Computed values

Calculations on a (110)-oriented surface of tetragonal HfTi3C2N2 in P4mm, #99 (film thickness 6.5 Å) with SevenNet-l3i5 (machine-learned potential) yield an E_surf of 1.61 J m⁻².
With HISS, we obtain for tetragonal Pd2Al in I4/mmm, #139 a mean density of states in a window of roughly ±0.2 eV centred on EF of 0.247 states/eV per atom and an average electron speed at the Fermi level of 9.788 10⁵ m/s.
Calculations on a (11-20)-oriented surface of rhombohedral Co3PtCu3 in R3m, #160 (film thickness 3.8 Å) with vdW-DF2 yield a work function Φ of 5.06 eV.
With HSE06 hybrid DFT, we obtain for a neutral strontium vacancy (VSr) in tetragonal SrAgIn2Sn in I4mm, #107 (25-site supercell, all Δμ = 0 relative to the elemental phases) (remark: doubtful: it includes the strain energy of another functional's geometry) a ΔEf of 2.82 eV.
Calculations on a (100)-oriented surface of tetragonal Ti5ZnGa2 in I4/mmm, #139 (film thickness 4.0 Å) with DFT (PBEsol) yield a work function Φ of 3.97 eV.
Calculations on In substituting for Ag (site 1 of 2) in MnAu12Ag3 in P4/mmm (1 in 6) with PBEsol+DMFT yield a largest paramagnetic-state d-shell local moment at long times of 3.831 Bohr magnetons and a max. instantaneous d moment of 3.906 Bohr magnetons.
Calculations on a neutral nickel vacancy (VNi) (site 4 of 4) in monoclinic Ir3PtNi4Si8 in Pm, #6 (32-atom supercell) with mBEEF yield a mean density of states in a window of roughly ±0.4 eV centred on EF of 0.240 states/eV per atom.
Calculations on Zr2ZnN in Cmcm with PET-MAD-S 1.6 (machine-learned potential) yield a shear modulus (VRH average) of 80.89 GPa, a Hill-averaged Young's modulus of 201.8 GPa, a Poisson's ratio (Voigt–Reuss–Hill average) of 0.248, a longitudinal sound speed in the polycrystalline material of 5.874 km/s, a transverse wave speed cT in a polycrystalline solid of 3.402 km/s and a Debye temperature ΘD from the average sound velocity of 450.4 K.
Calculations on monoclinic In2BiO5 in C2/c, #15 with BEEF-vdW (remark: doubtful: it includes the strain energy of another functional's geometry) yield an E_form of -1.32 eV/atom.
With revTPSS, we obtain for orthorhombic Cs2LiSb in Cmcm, #63 a median optical excitation energy of 2.817 eV.
Calculations on a neutral C vacancy in CaC6 in P63/mmc (42-atom cell) with SCAN+rVV10 yield a mean density of states in a window of roughly ±0.4 eV centred on EF of 0.199 states/eV per atom.
Calculations on rhombohedral Ru3PtGa4 in R-3m, #166 with HSE06 hybrid DFT yield a theoretical E_gap of 0.00 eV.
Calculations on a neutral niobium-on-indium antisite defect (NbIn) in tetragonal HfNbIn in I4mm, #107 (27-site supercell, all Δμ = 0 relative to the elemental phases) with MACE-MPA-0 (machine-learned potential) yield a ΔEf of 0.39 eV.
Calculations on a neutral Zn-on-Sc antisite in ScPt2Zn in I4/mmm (32-atom cell) with DFT (PBEsol) yield a mean density of states in a window of roughly ±0.4 eV centred on EF of 0.293 states/eV per atom.
Calculations on A15 Nb3Pt with optB88-vdW yield a mean density of states in a window of roughly ±0.4 eV centred on EF of 1.121 states/eV per atom.
With r²SCAN+rVV10, we obtain for a (010)-oriented surface of orthorhombic HfSnGe2O8 in Cmmm, #65 (film thickness 9.9 Å) an E_surf of 1.66 J m⁻².